Simulation summary

With RPBE//rev-vdW-DF2, we obtain for H2_ad on the RhAl(110) facet terminated by both Al and Rh and already bearing H adatoms at an areal density of 13.8 nm⁻² (lateral cell area: 1.01 nm²) (remark: a rough estimate, and no saddle) an energy for the molecule to squeeze through the adlayer, with the gas-phase molecule as zero of 0.34 eV.